Computed values

MoSi2 (I4/mmm, no. 139), cleavage along the (001) plane, C11b, Si termination on both faces, layer spacing 1.33 Å at the cleavage plane / r²SCAN / unrelaxed separation energy at an opening displacement of 0.15 Å 0.161 J m⁻² / unrelaxed separation energy at an opening displacement of 0.3 Å 0.542 J m⁻² / unrelaxed separation energy at an opening displacement of 0.45 Å 1.031 J m⁻² / unrelaxed separation energy at an opening displacement of 0.6 Å 1.560 J m⁻² / unrelaxed separation energy at an opening displacement of 0.8 Å 2.255 J m⁻² / unrelaxed separation energy at an opening displacement of 1.05 Å 3.039 J m⁻²
perovskite SrTiO3 with 1 Zr for Ti in 4 formula units, (001) film clamped to the lattice of SrMoO3, space group P1, pseudocubic axes a ≤ b, single domain at 0 K and fixed strain / LDA (remark: the same calculation in r2SCAN+rVV10 missed its lab check; for one orientation of the dopants; seems to include a switch that may be irreversible; the cell is polar, so this may be a frozen ferroelectric's response; omits the quantum motion that keeps real SrTiO3 non-polar) / relative permittivity normal to the film between −1 and +1 MV/cm 200 / through-thickness polarization induced by a 1 MV/cm field (polarity with the weaker response) 4.49 μC cm⁻² / out-of-plane W_st at 1 MV/cm (stiffer field polarity) 2.17 J/cm³
monoclinic Ga2O3, H_i center, charge +1, atom: Ga with 4 O at 1.80 to 1.94 Å, 2.4 Å from the defect / PBEsol ΔSCF on r2SCAN geometries (remark: such values missed their lab check, which had only other elements) / Ga 2p core-level shift relative to the same site in the perfect crystal 0.68 eV / ΔE_B(Ga 2p) relative to the perfect-crystal Ga site average 0.75 eV
gaseous Si(SiH3)F3, name: trifluoro(silyl)silane / ωB97M-V//ωB97X-D3(BJ) / Si 3p character of the orbital vacated on vertical ionization 48 % / F 2p character of the orbital vacated on vertical ionization 23 % / H 1s character of the orbital vacated on vertical ionization 12 % / Si 3s character of the orbital vacated on vertical ionization 10 % / proportion of the orbital losing an electron on vertical ionization that is not described by the free atoms' occupied shells 7 % / r_rms (ionized orbital, vertical ionization) 1.8 Å
diamond cubic Si (Fd-3m), Au on Si's site next to In on Si's site, net spin 2 μB at charge 0 and 1 μB at charge -1 / HISS (remark: the spin is unsure; from an extrapolated curve; such barriers missed their lab check, and real ones can be far lower) / classical activation energy for electron capture at charge 0, from the CC diagram 0.37 eV
WSi2 (I4/mmm), free-standing 1.06 nm diameter [100] nanowire, 21 atoms per repeat, as W7Si14, 300 K, current along the wire / RPBE on rescaled r2SCAN geometries (remark: not checked against measurements; functionals differ widely on its moments; its moments gain little, and may vanish with more k-points) / G_ball (ΔE_F = -0.2 eV) 6.77 G₀ / G_ball (ΔE_F = -0.1 eV) 5.63 G₀ / G_ball (ΔE_F = +0.1 eV) 4.74 G₀ / G_ball (ΔE_F = +0.2 eV) 7.12 G₀
surface reaction MoO(OH)Br2_ads → MoOBr2_ads + OH_ads over Mo(321) / rev-vdW-DF2 (remark: this method missed its lab check; further bonds break past the saddle) / forward activation barrier from the adsorbed reactant 0.27 eV
OH-terminated amorphous SiO2 (4.1 OH nm⁻²), WCl5 adsorbed on a full inhibitor layer of acetic acid (bound by AcOH + OH* → C2H3O2* + H2O; 3.4 per nm²), surface cell area 1.45 nm² / transition-state theory on rev-vdW-DF2//r2SCAN+rVV10 (remark: not checked against measurements; one patch of a glass that a learned potential made; the slab has a lower form; with estimated vibrations) / activation energy for molecular desorption from the Arrhenius equation at 400 °C 1.00 eV / 250 °C rate constant for desorption as the intact molecule, as log10(k/s⁻¹) 7.6 / 400 °C rate constant for desorption as the intact molecule, as log10(k/s⁻¹) 9.8 / 550 °C rate constant for desorption as the intact molecule, as log10(k/s⁻¹) 11.1
InGaZnO4 (P2/m), Mg on Zn's site next to interstitial O, Ga and Zn ordered in rows, charge +2 / r²SCAN / Bader charge on a single O atom at 1.2 Å from the defect centre -0.17 e / q_Bader(O) averaged over 2 atoms 1.3 Å from the defect center -0.71 e / Bader charge on a single O atom at 2.3 Å from the defect centre -1.37 e / Bader charge on a single O atom at 2.7 Å from the defect centre -1.37 e / Bader charge on a single O atom at 2.9 Å from the defect centre -1.36 e / Bader charge on a single Ga atom at 3.0 Å from the defect centre 1.93 e
an adlayer of N(CH3)2 on Si/Ti-terminated C54-TiSi2(131) (axes a < b < c), 1.11 nm² cell / optB88-vdW//rev-vdW-DF2 (remark: not checked against measurements) / adlayer formation energy per adsorbate at 0.9 nm⁻², from CH4(g), NH3(g) and H2(g) 0.57 eV / adlayer formation energy per adsorbate at 1.8 nm⁻², from CH4(g), NH3(g) and H2(g) 0.55 eV / adlayer formation energy per adsorbate at 2.7 nm⁻², from CH4(g), NH3(g) and H2(g) 0.53 eV / adlayer formation energy per adsorbate at 3.6 nm⁻², from CH4(g), NH3(g) and H2(g) 0.68 eV / adlayer formation energy per adsorbate at 4.5 nm⁻², from CH4(g), NH3(g) and H2(g) 0.84 eV / adlayer formation energy per adsorbate at 5.4 nm⁻², from CH4(g), NH3(g) and H2(g) 1.05 eV
elementary step CH2C(CH)CH2* + * → CH2C(C)CH2* + H* on Ru(10-15) / harmonic transition-state theory on optB88-vdW//rev-vdW-DF2 (remark: the same calculation in rev-vdW-DF2 missed its lab check on barriers) / common logarithm of the rate constant of the back reaction in s⁻¹ per site, at 300 °C and unit coverages 5.6
binding of neutral C2H2O4 to [Ti(OH)4(H2O)2] in water yielding [Ti(C2O4)(OH)2(H2O)2] and 2 H2O, ligand, in any protonation state: oxalate / LC-ωPBE-D3(BJ)/SMD//B3LYP-D4 with no outer waters (remark: not checked against measurements, and ωB97M-V/SMD's mean absolute error on binding constants is 8.1 log units) / log K_eq at 25 °C 14.8
Ga dangling bond (backed by two As and one O) with added H near the interface of Al2O3 on cation-terminated In0.5Ga0.5As(001), within In0.5Ga0.5As at 0.3 Å from interface 2, formed by Al2O3 and the lower In0.5Ga0.5As(001) surface ending in a cation plane / HSE06 (remark: one site in one model; a lower structure may be missing; not checked against measurements) / reaction energy ΔE of passivation by atom exchange with H2 molecules, for a Fermi level in the middle of the In0.5Ga0.5As band gap (ΔE < 0 if exothermic) 0.19 eV
hydrolysis of the Si–Ge bond in the SiGe cluster model SiH2(GeH3)-GeH3 by H2O in aqueous solution, microsolvated by 3 additional waters, in pure water, associative channel / ωB97M-V/C-PCM//B3LYP-D4 (remark: this method missed its lab check) / free energy of the pre-reaction complex with respect to the isolated reactants at 25 °C 34.8 kJ/mol / relative Gibbs energy of intermediate 1 (adduct, 25 °C, separated reactants = 0) 120.2 kJ/mol / Gibbs energy of the Si–Ge cleavage transition state (TS2) at 25 °C measured from the reactants at infinite separation 130.0 kJ/mol / second-intermediate free energy referenced to the free reactants (bond broken, entering group bonded to the centre, 25 °C) 114.6 kJ/mol / ΔG‡ of TS3 (step with 2 H transfers) with respect to the separated reactants at 25 °C 112.4 kJ/mol / G_rel of the product complex (25 °C, reference: infinitely separated reactants) -29.1 kJ/mol
Al(CH3)I dissociation into AlI and CH3 on the Al-terminated (110) surface of γ-TiAl / optB88-vdW//rev-vdW-DF2 (remark: this method puts whole depositions too far uphill) / reaction energy with each species adsorbed separately 0.33 eV
baddeleyite-type HfO2, Si_Hf-H_i complex, charge -1, C1 symmetry, local vibrational mode: the 3rd highest of 6 / r²SCAN (remark: its lab check passed, but had no case like this) / ²⁸Si→³⁰Si isotope shift of the harmonic frequency for the defect's Si atom -2.6 cm^-1
bare Mo(110) vs. hydroxylated m-ZrO2(-111), σ(μ-OH) = 4.5 nm⁻², initial uptake of Mo(C6H6)2 with no inhibitor, precursor pressure of 10 Pa / transition-state theory on rev-vdW-DF2//r2SCAN+rVV10 (no better than guessing on published processes) (remark: this method missed its lab check on sticking probabilities; first steps on ideal surfaces, not a film's selectivity; this approach missed its lab check on selectivity; uptake on Mo(110) may be too high; uptake on ZrO2 is rough) / lg of the substrate-to-substrate uptake rate ratio, Mo(110) divided by ZrO2, T = 150 °C 23.2 / lg of the substrate-to-substrate uptake rate ratio, Mo(110) divided by ZrO2, T = 250 °C 19.6 / lg of the substrate-to-substrate uptake rate ratio, Mo(110) divided by ZrO2, T = 350 °C 17.1
gaseous SnCp⁻, triplet, rearranged, anion of: (cyclopentadienyl)tin / r2SCAN-D4//ωB97X-D3(BJ) (remark: the singlet is spin-contaminated, so the true gap is probably about twice this) / electronic energy of the singlet state with respect to the triplet state 0.18 eV
freestanding anatase (I41/amd) TiO2 (101) slab with 6 cation layers, before adsorption / r2SCAN+rVV10 (remark: not checked against measurements) / mean Bader charge of the cations in cation layer 1, counted inward from the surface and averaged over the two faces 2.30 e / mean Bader charge of the cations in cation layer 2, counted inward from the surface and averaged over the two faces 2.35 e / mean Bader charge of the cations in cation layer 3, counted inward from the surface and averaged over the two faces 2.36 e
α-quartz GeO2 (P3_121, no. 152), Zn_i center, chemical potentials referenced to the elemental phases / HSE06 (remark: a lower state may be missing; not checked against measurements) / formation energy ΔE_f with the Fermi level at the center of the bandgap -0.61 eV / ground-state defect charge for E_F − E_V = E_g/2 2 e / formation energy E_f of the defect with charge +2 for a Fermi level at the top of the valence band -6.46 eV / formation energy E_f of the defect with charge 0 for a Fermi level at the top of the valence band 1.87 eV
amorphous 1:2:1 indium-gallium-zinc oxide, O atom (bonded to 1 In, 1 Ga and 1 Zn; 2.95 Å from the defect) at an O vacancy holding one H (charge +1; as H on metal; the missing O was bonded to 1 In, 2 Ga and 1 Zn; nearest metals Ga at 1.8 Å, Ga at 2.1 Å, In at 2.2 Å, Zn at 2.4 Å and Zn at 3.6 Å) / r²SCAN (remark: not checked against measurements; a learned potential made the glass; without the cell's charged background, about 0.2 eV higher per unit of positive charge; with the core hole its sign may differ) / initial-state O 1s core-level shift (CLS) from the mean O binding energy in the defect-free film -0.07 eV / defect-induced initial-state shift in the O 1s binding energy of the same atom 0.15 eV
Si-N bond breaking by 2 HF (aqueous, Si3N4 cluster model SiF3-NHSiH3), extra explicit H2O: 3, etchant: 1 mol/L, preassociated, mechanism: associative / PBE0-D3(BJ)/SMD//B3LYP-D4 (remark: this method missed its lab check; rough, as its top isn't a saddle; ωB97M-V's Si-N barriers are far below those from measured etch rates) / maximum Gibbs energy rise from the reactants or any minimum to a later transition state at 25 °C 39.3 kJ/mol / log10 k (Eyring, per bond, k in s⁻¹, 25 °C, 1 M preassociated etchant) 5.9
reaction H2O2 + Si(OH)(PH2)(SiH3)2 → H2O + Si(OH)(PH2)(SiH3)(OSiH3) in aqueous solution, in pure water, 1 M undissociated molecules, continuum solvation only / ωB97M-V/C-PCM//B3LYP-D4 (remark: checked against only a few measurements) / Gibbs free energy of reaction at 25 °C -527.3 kJ/mol
a-InGaO (In:Ga = 3:1), O atom (neighbours In at 2.04 Å (which has 4 O), In at 2.06 Å (5 O), In at 2.09 Å (5 O); 2.54 Å from the defect) at an O vacancy (charge 0; the missing O was bonded to 2 In and 1 Ga; nearest metals Ga at 1.6 Å, In at 2.2 Å, In at 2.6 Å, Ga at 3.0 Å and In at 3.6 Å), broadening width 1 eV, energies corrected to reproduce the experimental peak in ZnO / r2SCAN with a full core hole (remark: such values missed their lab check; a learned potential made the glass) / O K-edge absorption onset at a cross section of 0.25 Mb 531.19 eV / O K-edge XAS centroid (528–548 eV) 538.26 eV / location of the 1st of 2 maxima in the O K-edge absorption cross-section 533.2 eV / photon energy of O K-edge absorption peak 2 of 2 541.8 eV
polar orthorhombic ZrO2 with Si substituting for 6.25% of the cations, (001) film under -1% biaxial strain, one quasirandom Zr30Si2O64 supercell, lowest of the unconstrained polarization-reversal paths found, 32 f.u. reversed / HSE06 on r2SCAN+rVV10 geometries / calculated bandgap energy (at the transition state) 5.44 eV
SiI3N(C(CH3)(NCH3))(CH3) adsorbed on Si-terminated MnP-type RhSi(011) (axes b < a < c) / rev-vdW-DF2 (remark: a lower, chelated state may have been missed) / ΔZPE of adsorption 0.02 eV / net adsorbate charge (Bader partitioning of the electron density) -0.25 e / work function change upon adsorption at one adsorbate per 1.58 nm² -0.68 eV / maximum harmonic vibrational wavenumber of the adsorbate 3048 cm^-1
decomposition of adsorbed CH3CH(CH3)NC(CH3)NC(CH)CH3 to adsorbed CH3CH(CH3)NCCH3 and adsorbed CH3C(CH)N on Al/Ni-terminated NiAl(110) / r2SCAN+rVV10//rev-vdW-DF2 (remark: not checked against measurements) / reaction energy with each species adsorbed separately 0.18 eV
the gas-phase reaction SiH3Me + HF → SiH2MeF + H2 / ωB97M(2)//PBE0-D3(BJ) / reaction enthalpy ΔH_r at T = 298 K -122.1 kJ/mol
amorphous 10:1:1 indium-gallium-zinc oxide, O atom (bonded to 3 In; 2.93 Å from the defect) at an O vacancy holding one H (charge +1; as H on metal; the missing O was bonded to 3 In and 1 Zn; nearest metals In at 2.1 Å, In at 2.2 Å, Zn at 2.4 Å, In at 2.8 Å and In at 3.4 Å) / r²SCAN (remark: not checked against measurements; a learned potential made the glass; without the cell's charged background, about 0.2 eV higher per unit of positive charge; with the core hole its sign may differ) / initial-state O 1s core-level shift (CLS) from the mean O binding energy in the defect-free film -0.06 eV / defect-induced initial-state shift in the O 1s binding energy of the same atom -0.06 eV
amorphous In-Ga-Zn oxide (In:Ga:Zn = 2:1:3), O atom (bonded to 1 In, 1 Ga and 2 Zn; 3.70 Å from the defect) at interstitial H (charge -1; as H on metal; nearest metals Zn at 1.7 Å, In at 2.0 Å, Zn at 3.0 Å, In at 3.0 Å and Zn at 3.5 Å) / HSE06 on r2SCAN geometries (remark: such values missed their lab check; a learned potential made the glass; usually not the lowest form at this charge) / C_Q (e²qQ/h) of ¹⁷O -2.77 MHz
amorphous In-Ga-Zn oxide (In:Ga:Zn = 2:1:2), O atom (neighbours Ga at 1.80 Å (which has 4 O), Ga at 1.89 Å (3 O), Zn at 1.95 Å (5 O); 3.0 Å from the defect) at an O vacancy holding one H (charge -1; as H on metal; the missing O was bonded to 1 In, 1 Ga and 2 Zn; nearest metals Ga at 1.5 Å, In at 1.9 Å, Zn at 2.2 Å, In at 3.0 Å and In at 3.6 Å) / LAK on r2SCAN geometries (remark: such values missed their lab check; a learned potential made the glass; metals trap two of the electrons, and in HSE06 such forms are almost never as stable as charge +1) / C_Q (e²qQ/h) of ¹⁷O 4.65 MHz / quadrupolar asymmetry parameter η_Q 0.42
B4C (Cm), interstitial As / G₀W₀@r2SCAN + r2SCAN relaxation energies (remark: a lower state may be missing; a charge may not be stable; an unsure finite-size correction; the host's gap may be too narrow; the guest may have taken a host atom's site; not converged with the cell's size; not checked against measurements) / (+3/+2) CTL above the VBM 0.24 eV